Calculated properties

Q: What does ωB97M(2) with measured sublimation enthalpies and rev-vdW-DF2's formation energy of the solid give for the reaction 5 MoOCl4(g) + 13/3 Si3H8(g) → Mo5Si3(s) + 5 SiCl4(g) + 5 SiO(g) + 52/3 H2(g) (remark: the same calculation in ωB97M-V missed its lab check)?
A: The reaction enthalpy at 298 K is -16.67 eV.

Q: What does r2SCAN+rVV10 give for a ferroelectric o-phase (Pca21) ZrO$_{2}$ (001) layer between two grounded Ru (0001) contacts (8 cation planes thick, hcp Ru strained to fit the film, abrupt single-domain model, polarization counted from cubic fluorite, polarized from bottom to top, with one O moved from the film's outermost layer into the electrode at the bottom interface, one per 80 Å², neutral cell, planes counted from the interface that the polarization points away from) (remark: not checked against measurements; the electrode is strained by up to 5.5%)?
A: The defect-induced band shift relative to the Fermi level in cation plane 7 is -0.03 eV and the defect-induced band shift relative to the Fermi level in cation plane 8 is 0.00 eV.

Task: estimate the DFT (PBEsol) result for Mn-for-Si substitution at the Σ9 (221)[1$\bar{1}$0] STGB of fluorite-structured CoSi$_{2}$ (0.79 solutes per nm² of boundary) (remark: not checked against measurements).
Answer: segregation energy from the same sort of site in bulk CoSi2 (negative if bound) (most stable site) -1.15 eV

Q: What does ωB97M-V//r2SCAN+rVV10 give for SiH$_{2}$I$_{2}$ on hydroxyl-covered wurtzite ZnO(0001), bridging OH density 5.6 nm⁻² (adsorbed without dissociation, 0.92/nm²) (remark: not checked against measurements; the slab has an unscreened polarization field; at best metastable, as a reacted form is lower in r2SCAN+rVV10; a bond of the surface opens)?
A: The adsorption energy (negative if bound) is -1.74 eV.

Q: What does DFT (PBEsol) give for an Au$_\text{In}$ center in cubic indium arsenide (No. 216) (neutral charge state, spin magnetic moment 2 μ$_{B}$) (remark: from a small supercell, whose images affect the defect strongly; the host's gap nearly or wholly closes in this functional)?
A: The on-site force constant of Au (softest direction) is 5.4 eV/Å², the on-site force constant of Au (intermediate direction) is 5.4 eV/Å² and the on-site force constant of Au (stiffest direction) is 6.5 eV/Å².

Task: estimate the harmonic transition-state theory on r2SCAN+rVV10//rev-vdW-DF2 result for the reaction SiH$_{3}$N(CH$_{3}$)$_{2}$* → N(CH$_{3}$)$_{2}$* + SiH$_{3}$* on Si-terminated tetragonal MoSi$_{2}$(112) precovered with 19.4 Mo per nm² (cell cross-section 1.24 nm^2) (remark: the same calculation in rev-vdW-DF2 missed its lab check on clean surfaces' barriers; the surface itself rearranges; the layer rearranges into a lower form than its reference; an adsorbed state may be short-lived; it may split as it lands; the barrier may be too high, as the path starts above the reactants' lowest state; the layer rearranges into a higher form than its reference, and a lower one may exist; may be too fast, as any rise to the separated fragments isn't counted).
Answer: log10 of the forward rate constant in s⁻¹ (200 °C) -0.8, log10 of the forward rate constant in s⁻¹ (300 °C) 1.6 and log10 of the forward rate constant in s⁻¹ (400 °C) 3.2

Q: What does DFT (PBEsol) give for Ni (nickel) (No. 225) (tensile axis ∥ [100], all other σ$_{ij}$ = 0) (remark: past the first instability in PBEsol)?
A: The stiffness of the softest long-wavelength acoustic wave (at 15% tensile strain) is -0.6 GPa, the stiffness of the softest long-wavelength acoustic wave (at 17.5% tensile strain) is -6.6 GPa, the stiffness of the softest long-wavelength acoustic wave (at 20% tensile strain) is -11.5 GPa and the stiffness of the softest long-wavelength acoustic wave (at 30% tensile strain) is -23.9 GPa.

Task: estimate the LAK with a full core hole on r2SCAN geometries result for an O atom (neighbours Ga at 1.84 Å (which has 4 O), Ga at 1.90 Å (4 O), In at 2.14 Å (5 O); 2.1 Å from the defect) at an O vacancy (charge +2; the missing O was bonded to 1 In, 2 Ga and 1 Zn; nearest metals In at 1.9 Å, Ga at 2.2 Å, Zn at 2.2 Å, Ga at 2.3 Å and Zn at 2.9 Å) in amorphous In-Ga-Zn oxide (In:Ga:Zn = 2:1:1) (1 eV broadening, energy scale calibrated to ZnO's measured peak) (remark: not checked against measurements; a learned potential made the glass).
Answer: peak cross-section of the O K-edge absorption (1st of 4 peaks) 0.78 Mb, peak cross-section of the O K-edge absorption (2nd of 4 peaks) 0.87 Mb, peak cross-section of the O K-edge absorption (3rd of 4 peaks) 0.97 Mb and peak cross-section of the O K-edge absorption (4th of 4 peaks) 0.44 Mb

Task: estimate the PBEsol on HSE06 geometries result for a nearest-neighbor S$_\text{O}$–Ti$_\text{Hf}$ pair in monoclinic hafnia (No. 14) (charge -1, spin 1/2, on the O site with 3 Hf at a mean 2.08 Å, about C1 symmetry, nucleus: O with 1 Ti at 2.02 Å and 3 Hf at 2.10 to 2.20 Å, 2.02 Å from the atom with the most spin) (remark: the sign means little, as η is near 1).
Answer: quadrupole coupling eQVzz/h of ¹⁷O 0.68 MHz

Q: What does r2SCAN+rVV10 give for OH/H-terminated Ge(100)-(2×1), one OH and one H per dimer with the OH all on one side of the row, with 0.8 OH per nm² replaced by F (1.28 nm^2 surface supercell) (remark: from a provisional projection)?
A: The mean F-Ge ICOHP (added F bonded to 1 Ge) is -6.63 eV and the mean F-Ge bond order ICOBI (added F bonded to 1 Ge) is 0.65.

Task: estimate the r2SCAN molecular dynamics result for the Ga recoil in ordered In$_{0.5}$Ga$_{0.5}$As (CuAu-ordered zinc blende, PKA bonded to 4 As, 144-atom supercell, 0 K, recoil ≈3° off [111], 5° from the nearest bond direction, impact parameter 0.2 Å to the As atom 2.5 Å ahead, single trajectory at E$_{PKA}$ = 13.1 eV).
Answer: kinetic energy of the struck atom (at 654.39 fs) 0.04 eV and kinetic energy of the struck atom (at 976.89 fs) 0.02 eV

Q: What does RPBE//rev-vdW-DF2 give for the elementary step CH$_{2}$CHCH$_{2}$* → CH$_{2}$CHCH* + H* on RhAl(110) (Al/Rh termination, Al(CH$_{3}$) precoverage 4.0 nm⁻²) (cell cross-section 1.01 nm^2) (remark: not checked against measurements)?
A: The reaction energy (each species adsorbed separately) is 0.69 eV.

Q: What does r2SCAN+rVV10 give for the etch step (*Ge)2(*GeH)Si(OH) + HBr(g) → (*Ge)2SiBr(OH) + *GeH2 (HBr breaking the Si-Ge dimer bond) on Si$_{0.5}$Ge$_{0.5}$(100) with Si–OH and Ge–H on every dimer, alternating between the two sides of the row (cleavage of the 2.46 Å bond of the Si initially coordinated by O at 1.66 Å and Ge at 2.39, 2.39 and 2.46 Å, cell area 1.22 nm²) (remark: not checked against measurements; one random arrangement of the alloy)?
A: The adsorption energy before reaction (negative if bound) is -0.46 eV and the reaction energy (from the separated reactants to the product) is -1.05 eV.

Task: estimate the DD-PBE0 on HSE06 geometries result for a nearest-neighbor P$_\text{Si}$–Ti$_\text{Si}$ pair in β-silicon nitride (charge 0, spin 1/2, about C1 symmetry, nucleus: Si with 4 N at 1.73 to 1.74 Å, 4.59 Å from the atom with the most spin) (remark: the isotropic part lacks core polarization).
Answer: isotropic ²⁹Si hyperfine coupling a -8.65 MHz and axial ²⁹Si hyperfine coupling b (A∥ = a + 2b) -0.67 MHz

Q: What does r2SCAN with HSE06 band edges give for a Pd$_\text{i}$ center in ordered Sc$_{0.125}$Al$_{0.875}$N (No. 8) (atomically ordered alloy, growth limit most favourable to defect formation, palladium chemical potential of -0.13 eV measured from the element) (remark: a lower state may be missing; the host itself is unstable; the chemical potentials are unsure; an unsure finite-size correction; not checked against measurements)?
A: The formation energy with Fermi level at valence band top (charge +4) is 0.94 eV, the formation energy with Fermi level at valence band top (charge +3) is 1.48 eV, the formation energy with Fermi level at valence band top (charge +2) is 2.06 eV and the formation energy with Fermi level at valence band top (charge -4) is 27.39 eV.

Q: What does PBEsol ΔSCF on r2SCAN geometries give for a nearest-neighbor Al$_\text{Si}$–V$_\text{C}$ pair in 4H-silicon carbide (4H polytype, charge -1, on the C site with 4 Si at 1.88 to 1.90 Å and the Si site with 4 C at 1.88 to 1.89 Å, atom: Al with 3 C at 1.97 to 2.04 Å, part of the defect) (remark: such values missed their lab check, which had only other elements; the ground state's spin is unsure)?
A: The core-level Al 2p binding-energy shift (relative to Al on Si's site at charge -1) is 0.65 eV.

Task: estimate the DFT (PBEsol) result for the band of the skeletal bend at CH bonded to two C and Co (mixed with the antisymmetric Co-C stretch of CH bonded to two C and Co; 2 modes per cell) at the reacting site after the step CoCp(CO)2 → Co(C5H5)(CO)* + CO* on adsorbate-free Ru(0001) (supercell cross-section 1.0 nm²) (remark: not checked against measurements; the product may have lower forms).
Answer: infrared intensity (per cell, field normal to the surface) 2.5 km/mol

Task: estimate the DFT (r2SCAN) result for a Tc$_\text{Zr}$ center in monoclinic zirconium dioxide (No. 14) (total magnetic moment 0 μB for q = +3 and 1 μB for q = +2) (remark: such energies were too low in their lab check).
Answer: vertical emission energy if radiative (electron capture at charge +3) 3.15 eV

Task: estimate the hybrid DFT (HSE06) result for interstitial O near the interface of SiO2 on the polar faces of 4H-SiC (model 3) (5.6 Å into the 4H-SiC from interface 1, the Si face, (0001), of 4H-SiC against SiO2, bonded to 1 C + 2 Si at charge +2, bonded to 4 Si at charge -2, Fermi level at the VBM of 4H-SiC, against O2 molecules) (remark: one site in one model; a charge may be bound only by the small cell; not checked against measurements).
Answer: formation energy (charge -1) 4.53 eV

Task: estimate the DFT (r2SCAN) result for an In atom (with a share of the trapped electrons; neighbours O at 2.15, 2.17 and 2.26 Å; nearest metal Zn at 2.52 Å; 2.68 Å from the defect) at interstitial H (charge -1; as a hydroxyl; nearest metals In at 2.4 Å, In at 2.7 Å, In at 2.7 Å, In at 3.0 Å and Ga at 3.2 Å) in amorphous multicomponent oxide with In, Ga and Zn cations in a mole ratio of 3:1:1 (remark: a learned potential made the glass; the structure isn't a minimum in HSE06; it may ionize in a larger cell; metals trap two of the electrons, and in HSE06 such forms are almost never as stable as charge +1).
Answer: gain of s electrons in the atom's sphere (relative to the same atom without the defect) 0.21

Q: What does DFT (r2SCAN) give for a nearest-neighbor C$_\text{i}$–V$_\text{Lu}$ pair in Al$_{3}$Lu (No. 221)?
A: The relaxation volume (216-site supercell) is -3.6 Å³, the distance from the defect atom to the nearest Al atom is 1.99 Å, the distance from the C defect atom to the center of the vacant site is 1.92 Å and the Bader charge of the C defect atom is -3.20 e.

Q: What does LAK ΔSCF on r2SCAN geometries give for an O atom (of a hydroxyl; neighbours Zn at 1.91 Å (which has 5 O), In at 2.10 Å (5 O); H at 1.005 Å; 1.0 Å from the defect) at interstitial H (charge -1; as a hydroxyl; nearest metals Zn at 2.3 Å, Zn at 2.6 Å, In at 2.7 Å, In at 2.7 Å and In at 3.0 Å) in non-crystalline In-Zn oxide of metal composition In:Zn = 5:1 (remark: a learned potential made the glass; it may ionize in a larger cell; metals trap two of the electrons, and in HSE06 such forms are almost never as stable as charge +1; includes a lasting rearrangement of the glass; without the cell's charged background, about 0.2 eV higher per unit of positive charge)?
A: The core-level O 1s binding-energy shift (relative to its element's mean in the defect-free film) is 1.05 eV.

Q: What does PBEsol on rescaled RPBE geometries give for the S–vacancy complex in Co (cobalt) (No. 225) (ferromagnetic phase) (remark: not checked against measurements; it has a very soft mode at the vacancy, so its vibrations are rough)?
A: The log10 of the vacancies per host atom needed to trap half of the S (100 °C) is -47.4, the log10 of the vacancies per host atom needed to trap half of the S (400 °C) is -27.5 and the log10 of the vacancies per host atom needed to trap half of the S (800 °C) is -18.2.

Q: What does DFT (r2SCAN) give for a nearest-neighbor La$_\text{Zr}$–Ta$_\text{Hf}$ pair in ordered Hf$_{0.5}$Zr$_{0.5}$O$_{2}$ (No. 7) (polar orthorhombic phase, alternating Hf/Zr (001) layers, charge state 0)?
A: The Bader charge of O (one atom 3.1 Å from the defect's centre) is -1.32 e, the Bader charge of O (one atom 3.2 Å from the defect's centre) is -1.34 e, the Bader charge of O (one atom 3.4 Å from the defect's centre) is -1.34 e, the Bader charge of O (one atom 3.5 Å from the defect's centre) is -1.30 e, the Bader charge of O (one atom 3.7 Å from the defect's centre) is -1.33 e and the Bader charge of O (one atom 3.8 Å from the defect's centre) is -1.30 e.

Q: What does PBEsol ΔSCF on r2SCAN+rVV10 geometries give for a C atom (in C4H10AlO; bonded to 3 H and Al) of the adsorbed product of the step AlMe2(OiPr) → AlMe(OiPr)* + Me* on bare TiN(100) (coverage 0.86 per nm²) (remark: not checked against measurements; the program warned about the relaxation's electronic state; the product may have lower forms; the hole is probably overscreened in this small cell)?
A: The core-level C 1s binding-energy shift (relative to C bonded to 3 H and Al in gaseous AlMe2(OiPr), after adding the adsorbate-free surface's work function) is -2.05 eV.

Q: What does r2SCAN ΔSCF give for an O atom (bonded to 3 Al at 1.82 to 1.88 Å; 2.8 Å from the defect's centre; 3.3 Å into the amorphous Al2O3 from the electrode's outer plane) at interstitial O (1.3 Å outside the electrode's outer plane) in a stack of amorphous Al$_{2}$O$_{3}$ film with W(110) top and bottom electrodes and 6.2 × 10¹⁴ cm⁻² of extra oxygen (remark: atoms' shifts narrowly missed their lab check; one small model of the interface; the stack has a lower, rebuilt form; the shift's zero is unsure by a few tenths of an eV)?
A: The core-level O 1s binding-energy shift (relative to the mean line 3 to 5.5 Å from the metal in the amorphous Al2O3 without the defect) is -0.43 eV.

Task: estimate the r2SCAN+rVV10//rev-vdW-DF2 result for SiH$_{3}$Cl* dissociation to SiH$_{2}$Cl* and H* on the Ni/Si-terminated NiSi(111) surface at a preadsorbed Ni coverage of 7.8 nm⁻² (cell cross-section 1.16 nm^2) (remark: not checked against measurements; an adsorbed state may be short-lived; it may split as it lands).
Answer: reaction energy (each species adsorbed separately) -1.04 eV

Task: estimate the DFT (r2SCAN) result for an O atom (bonded to 1 In, 1 Ga and 1 Zn; to 2 In, 1 Ga and 1 Zn without the defect; 3.47 Å from the defect) at an O vacancy holding two H (charge 0; as two H on metals; the missing O was bonded to 3 In and 1 Ga; nearest metals Ga at 1.9 Å, In at 2.3 Å, In at 2.4 Å, In at 2.8 Å and Zn at 3.3 Å) in amorphous InGaZnO4 of low density (5.53 g/cm³) (remark: not checked against measurements; a learned potential made the glass; includes a lasting rearrangement of the glass; with the core hole its sign may differ).
Answer: initial-state O 1s binding-energy shift (relative to its element's mean in the defect-free film) -0.07 eV and initial-state O 1s binding-energy shift (relative to the same atom without the defect) -0.40 eV

Task: estimate the hybrid DFT (HSE06) result for an N vacancy near the interface of Si$_{3}$N$_{4}$ on the polar faces of GaN (depth 2.2 Å in a-Si$_{3}$N$_{4}$ from interface 2 with the N face (000$\bar{1}$) of GaN, site with 3 Si neighbours) (remark: one site in one model; a nearby site is lower; a lower state of another sort isn't counted; its rebonding leaves an atom further out short of a bond; not converged with the cell's size; this method missed its lab check).
Answer: transition level above valence band of GaN (+3/+1) 1.42 eV, transition level below conduction band of GaN (+3/+1) 1.79 eV, transition level above valence band of amorphous Si3N4 (+3/+1) 1.07 eV and transition level below conduction band of amorphous Si3N4 (+3/+1) 3.37 eV

Q: What does LAK on r2SCAN geometries give for an O atom (bonded to 1 In and 2 Ga at 1.80 to 2.16 Å) in non-crystalline In-Ga oxide of metal composition In:Ga = 2:1 (pristine structure from quench run 5) (remark: such values missed their lab check; a learned potential made the glass)?
A: The quadrupole coupling C_Q of ¹⁷O is 4.82 MHz.

Q: What does RPBE ΔSCF on r2SCAN+rVV10 geometries give for a C atom (bonded to 3 C and Ru; one of 2 alike) of intact adsorbed (2,4-dimethylpentadienyl)(ethylcyclopentadienyl)ruthenium on adsorbate-free Mo(110) (adsorbed at an areal density of 0.89/nm²) (remark: not checked against measurements; partly dissociated, with a bond stretched by over 18%)?
A: The core-level C 1s binding-energy shift (relative to C bonded to 3 C and Ru in gaseous Ru(EtCp)(dmpd), a mean over 2 such atoms, after adding the adsorbate-free surface's work function) is -0.81 eV.

Task: estimate the DFT (r2SCAN) result for S on O's site next to interstitial H in α-quartz SiO2 (P3221) (net spin 1 μB at charge 0 and 0 μB at charge -1, in a metastable form at charge -1) (remark: one charge is never the lowest (negative U); such energies were too low in their lab check).
Answer: vertical photoionization energy (electron release from charge -1) 4.81 eV and vertical emission energy if radiative (hole capture at charge -1) 1.79 eV